Compound	System	Theory	Remark	Relative stacking energy (AbbA BccB set to zero) [meV per unit cell]
parallel bilayer of InSe in AbbA AbbA stacking	biaxial strain of -1%, stacking sequence read from the bottom up, capital letters denote anions	HSE06-D3(BJ) on r2SCAN+rVV10 geometries	not checked against measurements; sensitive to the layer spacing, which this method didn't relax	131.92